Crystal	Symmetry	Theory	Distance between the nearest sodium and chlorine atoms [Å]	Distance between the nearest potassium and chlorine atoms [Å]
ordered K0.375Na0.625Cl	R-3m, no. 166	r²SCAN+rVV10	2.80	3.03